Simulation summary

formula	symmetry	system	theory	remark	formation energy [eV]
triclinic ordered In0.75Al0.25As0.5Sb0.5	P1	neutral arsenic vacancy defect (Vac_As) (next to 2 Al and 2 In), 32-atom supercell, elemental reference states	DFT-HSE06	doubtful: it includes the strain energy of another functional's geometry	3.40
triclinic Y2Nb2C3	P-1	neutral carbon vacancy defect (Vac_C) (next to 3 Nb and 3 Y), 35-atom supercell, elemental reference states	DFT-HSE06	doubtful: it includes the strain energy of another functional's geometry	2.13
monoclinic In3P2As	Pm	neutral interstitial indium (In_i), 24-atom supercell, elemental reference states	MS1	doubtful: it includes the strain energy of another functional's geometry	3.63
In3Se4	-	neutral In vacancy (6-fold site) in a sheet, 28-atom cell, In-rich	SCAN+rVV10	doubtful: it includes the strain energy of another functional's geometry	0.75
triclinic GaAlS3	P1	neutral aluminum vacancy defect (Vac_Al) (4-fold site), 30-atom supercell, elemental reference states	SCAN	doubtful: it includes the strain energy of another functional's geometry	5.29
Zr3Nb2Sn3	P63/mcm	neutral Sn vacancy, 32-atom cell, from the pure elements	DFT-r2SCAN	-	3.76
tetragonal Ti6CuZn	P4/mmm	neutral titanium vacancy defect (Vac_Ti) (next to 8 Ti and 4 Zn), 32-atom supercell, elemental reference states	DFT-r2SCAN	-	2.21
monoclinic Zn6SeTe5	Cm	neutral tellurium vacancy defect (Vac_Te) (site 5 of 5), 36-atom supercell, elemental reference states	TM	doubtful: it includes the strain energy of another functional's geometry	3.19
Ge2SnF8	-	neutral tin-on-germanium antisite defect (Sn_Ge) in a sheet, 33-atom supercell, elemental reference states	SevenNet-l3i5 (machine-learned potential)	-	-0.66
tetragonal ordered V3W0.5Mo0.5	P4/mmm	neutral vanadium vacancy defect (Va_V) (site 2 of 3), 32-atom supercell, elemental reference states	PET-OMat-S (machine-learned potential)	-	2.71
CsHSe	P-1	neutral Cs vacancy, 36-atom cell, from the pure elements	DFT-r2SCAN	-	3.89
TiAl2	Pmmn	neutral Ti vacancy, 24-atom cell, Al-rich	DFT (LDA)	doubtful: it includes the strain energy of another functional's geometry	1.84
HgZn5Se3Te3	P3m1	neutral Se-on-Zn antisite (site 3 of 5), 36-atom cell, from the pure elements	r2SCAN+SOC	doubtful: it includes the strain energy of another functional's geometry	2.68
tetragonal Ca4Ag3Bi8	P-4m2	neutral bismuth vacancy defect (Vac_Bi) (site 2 of 4), 30-atom supercell, elemental reference states	DFT-PBEsol	-	0.60
La2Rh4AuAs3	P-4m2	neutral As vacancy (4-fold site), 30-atom cell, from the pure elements	PET-MAD-S 1.6 (machine-learned potential)	-	1.67
orthorhombic ordered TiSi0.5Ge1.5	C222	neutral silicon vacancy defect (Vac_Si), 36-atom supercell, elemental reference states	r2SCAN+rVV10	doubtful: it includes the strain energy of another functional's geometry	1.97
CaPt3B	P-31m	neutral Ar interstitial, 30-atom cell, from the pure elements	rMS-RPBEl	doubtful: it includes the strain energy of another functional's geometry	8.25
monoclinic NaCu2H2Se2O10	C2/m	neutral hydrogen vacancy defect (Vac_H), 34-atom supercell, elemental reference states	SevenNet-l3i5 (machine-learned potential)	-	2.27
monoclinic Ru5Rh	C2/m	neutral ruthenium vacancy defect (Vac_Ru) (site 3 of 5), in the rhodium-rich limit, using a cell of 36 atoms	PET-OMat-S (machine-learned potential)	-	2.54
orthorhombic PtNi2CuAl4	Pmmm	neutral copper-on-nickel antisite defect (Cu_Ni) (site 2 of 2), 32-atom supercell, elemental reference states	DFT-r2SCAN	-	0.90
tetragonal Y2Au3AgGa4	P-4m2	neutral gold-on-yttrium antisite defect (Au_Y), 30-atom supercell, elemental reference states	DFT-HSE06	doubtful: it includes the strain energy of another functional's geometry	3.53
hexagonal LaRu2Ga3	P6/mmm	neutral ruthenium vacancy defect (Vac_Ru), 36-atom supercell, elemental reference states	DFT-r2SCAN	-	0.50
rhombohedral Zr6BI12	R-3	neutral zirconium-on-iodine antisite defect (Zr_I) (3-fold site), 38-atom supercell, elemental reference states	BEEF-vdW	doubtful: it includes the strain energy of another functional's geometry	4.84
tetragonal BaLa3Ag4	P4/mmm	neutral silver vacancy defect (Vac_Ag), 32-atom supercell, elemental reference states	DFT-PBEsol	-	0.99
cubic AgCu4In	F-43m	neutral indium-on-copper antisite defect (In_Cu), 24-atom supercell, elemental reference states	BLYP	doubtful: it includes the strain energy of another functional's geometry	1.64
monoclinic CsMgInAs2	C2/m	neutral arsenic vacancy defect (Vac_As) (5-fold site), 30-atom supercell, elemental reference states	DFT (LDA)	doubtful: it includes the strain energy of another functional's geometry	2.45
trigonal Ru2Rh	P-3m1	neutral carbon in an interstitial position (C_i), in the rhodium-rich limit, using a cell of 54 atoms	SevenNet-0 (machine-learned potential)	-	0.54
Pd7Ag	Fm-3m	neutral Pd vacancy (next to 2 Ag and 10 Pd), 32-atom cell, Ag-rich	PET-OMat-S (machine-learned potential)	-	1.14
monoclinic Ga3Al3N5P	Cm	neutral aluminum vacancy defect (Vac_Al) (next to 4 N), 36-atom supercell, elemental reference states	DFT-PBEsol	-	6.93
HfTi2TaN4	Pmm2	neutral Ti-on-Ta antisite, 32-atom cell, from the pure elements	PET-OMAD-S (machine-learned potential)	-	-0.95
hexagonal NbW3S6Se2	P-6m2	neutral selenium vacancy defect (Vac_Se), 36-atom supercell, elemental reference states	SevenNet-l3i5 (machine-learned potential)	doubtful: it includes the strain energy of another functional's geometry	1.00
cubic Fr2SiCl6	Fm-3m	neutral francium vacancy defect (Vac_Fr), 36-atom supercell, elemental reference states	r2SCAN+D3(BJ)-ATM	doubtful: it includes the strain energy of another functional's geometry	6.12